Computed values

According to DFT (PBEsol), La3Bi2S (Immm, #71) has a ΔEf of -1.4 eV atom⁻¹.

According to MACE-MPA-0 (machine-learned potential), Cs2SrMnI2Br4 (I4/mmm, #139) has a ΔEf of -1.7 eV atom⁻¹.

At the PET-MAD-S 1.6 (machine-learned potential) level, BaZnSnSi2 (I-4m2, #119) shows a ΔEf of -0.2 eV atom⁻¹.

According to DFT (PBEsol), CsNaSeF6 (P312, #149) has a ΔEf of -2.3 eV atom⁻¹.